First-principles data

| Crystal | Space group | Functional | Phonon-limited electron MFP at room temperature [nm] | Phonon-limited electrical resistivity at room temperature [micro-ohm cm] |
|---|---|---|---|---|
| Fe-Co compound Fe5Co | Cmmm | phonons alone in PBEsol, with the spins held in order, at 300 K | 13.5 | 8.12 |